Computed values

[r2SCAN] ordered CdS0.5Se0.5 [#24]: lattice constant a = 6.007 Å, lattice constant b = 6.008 Å, lattice constant c = 23.99 Å
[r2SCAN] Cd2Zn5S5Te2 [R3m], Cl substituting for S (site 1 of 5), 1 in 15: lattice constant a = 4.097 Å, lattice constant c = 69.88 Å, mean distance from the doped site to its 4 nearest neighbours = 2.693 Å, change in volume per atom = 2.022 %
[r2SCAN] Cd5Zn3Se8 [Cm]: lattice constant a = 28.65 Å, lattice constant b = 4.196 Å, lattice constant c = 7.286 Å
[r2SCAN] CrPt6Au intermetallic [#123], substitutional nickel impurity at the gold site, 1 in 4: lattice constant a = 3.915 Å, lattice constant c = 7.879 Å, mean distance from the doped site to its 12 nearest neighbours = 2.763 Å, change in volume per atom = -1.147 %
[r2SCAN] Heusler HfAu2In, substitutional magnesium impurity at the indium site, 1 in 8: lattice constant a = 6.724 Å, mean distance from the doped site to its 8 nearest neighbours = 2.795 Å, change in volume per atom = -0.514 %
[r2SCAN] Hf2InN [P63/mmc], W substituting for Hf, 1 in 16: lattice constant a = 3.212 Å, lattice constant c = 14.80 Å, mean distance from the doped site to its 3 nearest neighbours = 2.247 Å, change in volume per atom = -1.218 %
[r2SCAN] La4RuSn [C2/c] (remark: doubtful: the cell's symmetry or starting geometry may have kept it from a lower structure): lattice constant a = 9.104 Å, lattice constant b = 14.57 Å, lattice constant c = 6.389 Å
[r2SCAN] Ba2HFBr2 [#115]: lattice constant a = 4.536 Å, lattice constant c = 7.396 Å